Computed values

Compound; Space group; Theory; Remark; Result
Dy(IO3)3; P2_1/c; DFT-r2SCAN; -; "DOS effective mass m_d* of the conduction band 6.7 m_e; 300 K effective density of conduction-band states N_C 4.3e+20 cm⁻³; energy offset of the second conduction band from the first 0.00 eV; hole eff. mass 3.9 m_e; effective hole mass for density of states calculations 3.9 m_e; effective valence band density of states (300 K) 1.9e+20 cm⁻³"
C10H13NO5Rh; P-1; r2SCAN+rVV10 shifted to the HSE06 gap; -; "589 nm refractive index along an indicatrix axis inclined at 50° to b 1.64; refractive index n at 39° from [100] (λ = 589 nm) 1.79; index of refraction at 589 nm for light polarized 44° from the c-axis 2.04"
Rb2LaPuO6; Fm-3m; DFT-r2SCAN; -; "closest Pu–O contact distance 2.01 Å; closest La–O contact distance 2.40 Å; closest Rb–O contact distance 3.12 Å"
Rb3NaTi2Cl9; Cm; r2SCAN+U+rVV10 shifted to the HSE06 gap; -; "index of refraction along b at a wavelength of 589 nm 1.66; index of refraction at 589 nm for light polarized 11° from the c-axis 1.68; refractive index n at 11° from [100] (λ = 589 nm) 1.71"
C18H11ClN3O4Re; P-1; r2SCAN+rVV10; -; atomic volume 11.2 Å3/atom
Sr2Ir2GaSn3; Cm; DFT-r2SCAN; metallic, and in good metals electrons carry most of the heat; "K/μ 1.96; longitudinal wave speed c_L 3.63 km/s; transverse sound velocity 2.00 km/s; average acoustic velocity 2.23 km/s; Debye temperature 231 K; minimum lattice thermal conductivity κ_min 0.51 W m-1 K-1"
CaLa2Al9; R-3m; DFT-r2SCAN; -; "average Bader volume per Ca atom 15.2 Å^3; average Bader volume per La atom 23.7 Å^3; average Bader volume per Al atom 21.1 Å^3"
C6H6AgN3O5; P-1; r2SCAN+rVV10; -; "average Ag Bader charge 0.69 e; average C Bader charge 0.55 e; average O Bader charge -0.83 e; average N Bader charge -0.60 e; average H Bader charge 0.33 e"
Ag2PdBr8; C2/m; r2SCAN+rVV10; -; theoretical lowest direct bandgap 0.69 eV
PdP2; C2/c; r2SCAN+SOC; -; "valence-band spin splitting 0.00 meV; VB spin-splitting coefficient α 0.00 eV Å; spin-orbit-induced spin splitting in the conduction band 0.00 meV; coefficient α of the linear-in-k spin splitting in the conduction band 0.00 eV Å"
Mn5SnCl12; C2/m; r2SCAN+U+rVV10; -; "hole effective mass parallel to the layers 5.6 m_e; effective hole mass for density of states calculations 7.2 m_e; effective valence band density of states (300 K) 4.8e+20 cm⁻³; separation of the two highest valence bands in the VBM spin channel 0.51 eV; energy distance to the opposite-spin VBM 0.08 eV"
MgGa2Se4; R-3m; r2SCAN+rVV10; -; "stiffness coefficient c11 94.2 GPa; stiffness coefficient c12 36.4 GPa; stiffness coefficient c13 12.9 GPa; stiffness coefficient c33 49.1 GPa; stiffness coefficient c44 12.7 GPa; stiffness coefficient c14 -1.2 GPa"